DFT results

PBE+D3 predicts that BaFeF4 (space group Cmc21, #36) (remark: of the electrons alone, at long wavelengths) has a RI of 1.67 and a birefringence magnitude of 0.0880.